First-principles data

Ge1 O4 Sr2 (I4/mmm)
functional: vdW-DF-C09
formation energy: -2.73 eV per atom

Co3NiAl2 (Cm)
functional: optB88-vdW
remark: doubtful: it includes the strain energy of another functional's geometry
formation energy: -0.24 eV per atom

CrSn4C5 (P3m1)
functional: r2SCAN+rVV10
formation energy: 0.71 eV per atom

As1 C2 Hf4 Mg1 (P-6m2)
functional: PBEsol
formation energy: -0.77 eV per atom

Sn2SSe (P4/mmm)
functional: LDA
formation energy: -0.42 eV per atom

As2 Ba3 P1 (P-62m)
functional: AM05
formation energy: -1.12 eV per atom

ordered Hf1.5Ti0.5Fe (Amm2)
functional: BLYP
remark: doubtful: it includes the strain energy of another functional's geometry
formation energy: -0.09 eV per atom

Cu1 Ni1 O3 Se1 Sr2 (P4/nmm)
functional: SOGGA
formation energy: -1.64 eV per atom

As2 I1 La1 O4 (P4/mmm)
functional: MACE-MPA-0 (machine-learned potential)
formation energy: -1.65 eV per atom

In1 Sb1 (Cmcm)
functional: OFR2
formation energy: -0.06 eV per atom
lab value: In1 Sb1 (zincblende, F-43m): formation enthalpy = -0.158 eV/atom (300 K)

Co1 Ni1 Ti6 (P-6m2)
functional: r²SCAN
formation energy: 0.04 eV per atom

Eu1 S2 (P21/c)
functional: PBEsol
formation energy: -1.60 eV per atom

In2 O7 Si2 (P21/m)
functional: PBEsol
formation energy: -2.27 eV per atom

In1 Ir1 Li2 (I4/mmm)
functional: PBEsol
formation energy: -0.17 eV per atom

As2 B1 In2 P1 (Imm2)
functional: OFR2
remark: doubtful: it includes the strain energy of another functional's geometry
formation energy: 0.02 eV per atom

C1 Si1 Ti3 (Cmcm)
functional: LDA
formation energy: -0.88 eV per atom

Co1 Mo1 Si1 (Pnma)
functional: revTPSS
remark: doubtful: it includes the strain energy of another functional's geometry
formation energy: -0.56 eV per atom

C4 Nb1 Zr4 (I4/m)
functional: PET-OMat-S (machine-learned potential)
formation energy: -0.80 eV per atom

Al1 Au3 Bi1 Sb1 (P21/m)
functional: PBEsol
formation energy: -0.14 eV per atom

Cl5 Rb2 Tl1 (I4mm)
functional: PET-OMAD-S (machine-learned potential)
formation energy: -1.38 eV per atom

Ruddlesden–Popper Sr3V2O7
functional: SOGGA11
remark: doubtful: it includes the strain energy of another functional's geometry
formation energy: -2.29 eV per atom

ordered CdSi0.25Ge0.75N2 (P-4)
functional: vdW-DF-cx
remark: doubtful: it includes the strain energy of another functional's geometry
formation energy: -0.39 eV per atom

ordered Rb0.5K0.5PbBi (P3m1)
functional: PET-MAD-S 1.6 (machine-learned potential)
formation energy: -0.38 eV per atom

Li8TeSe3O16 (P2)
functional: HSE06
formation energy: -1.40 eV per atom